Simulation summary

Rb4Au2BrCl [P2/m]
functional: r²SCAN+rVV10
me* (DOS): 0.44 mₑ
CB effective density of states at 300 K: 7.2e+18 per cm³
splitting between the lowest and second-lowest conduction bands: 0.11 eV
valence-band hole effective mass: 3.9 mₑ
hole density-of-states effective mass: 9.9 mₑ
hole effective density of states (Nv) at 300 K: 7.9e+20 per cm³

Fr3Rb2IO6 [C2/m]
functional: r2SCAN
me* (DOS): 0.34 mₑ
CB effective density of states at 300 K: 5e+18 per cm³
splitting between the lowest and second-lowest conduction bands: 2.48 eV
valence-band hole effective mass: 6.0 mₑ
hole density-of-states effective mass: 15 mₑ
hole effective density of states (Nv) at 300 K: 1.5e+21 per cm³